First-principles data

| Compound | Space group | System | Functional | Remark | Isotropic component of the ¹⁷⁷Hf hyperfine tensor [MHz] | Dipolar ¹⁷⁷Hf hyperfine coupling constant T (A∥ = a$_{iso}$ + 2T) [MHz] |
|---|---|---|---|---|---|---|
| HfO$_2$ | Pca2$_1$, #29 | Ti-vacancy pair (Ti$_{\mathrm{Hf}}$–Va$_{\mathrm{O}}$), charge -1, spin 1/2, on the O site with 4 Hf at a mean 2.18 Å, about C1 symmetry, nucleus: Hf with 7 O at 2.03 to 2.25 Å, 3.91 Å from the atom with the most spin | r²SCAN on HSE06 geometries | hardly checked against measurements for such a metal; the electron may be partly the host's own; the isotropic part lacks core polarization | 6.21 | 0.35 |